[PBEsol+D3(BJ)] MgZn3O4 (I4/mmm) (remark: doubtful: it includes the strain energy of another functional's geometry): energy of formation = -1.80 eV per atom
[OFR2] IrGaGe2 (Cmcm), (010) surface, 12.8 Å film (remark: doubtful: it includes the strain energy of another functional's geometry): surface energy = 0.93 J/m²
[r²SCAN] tetragonal Ti8CN3 (#115), N-site O (site 1 of 2), substituted fraction x = 1/6: substitution energy = -1.58 eV
[GGA-PBEsol] Ti5Ga2Sn (Fmmm), neutral Sn-on-Ti antisite (site 3 of 3), 32-atom cell: mean outward shift of the defect site's first shell of neighbours = 0.036 Å, largest shift of a host atom = 0.153 Å